A Te vacancy (V_Te) in HgAg2SiTe3Se [Cm] (lattice site 2a (0.32 0 0.79), growth environment most favourable for its incorporation) was studied in r²SCAN+rVV10 with HSE06 band edges (remark: further charges may be stable), where its E_form (EF at midgap) equals 1.95 eV.